Calculated properties

## intermetallic VNi₂Zn [No. 123], neutral point defect Cᵢ, simulation box of 32 atoms
DFT-r2SCAN results
largest displacement of a host atom: 0.130 Å

## intermetallic TiMo₂Al₂ [No. 127], neutral point defect Bᵢ, simulation box of 30 atoms
DFT-r2SCAN results
largest displacement of a host atom: 0.424 Å